Simulation summary

monoclinic HfO₂ (P2₁/c, #14), tin–copper complex (Sn_{Hf}–Cuᵢ), charge +2, spin 1/2, about C1 symmetry, nucleus: Hf with 7 O at 2.05 to 2.21 Å, 2.96 Å from the atom with the most spin / r2SCAN on HSE06 geometries (remark: hardly checked against measurements for such a metal; the isotropic part lacks core polarization) / isotropic ¹⁷⁷Hf hyperfine coupling a -4.44 MHz / axial ¹⁷⁷Hf hyperfine coupling b (A∥ = a + 2b) 0.17 MHz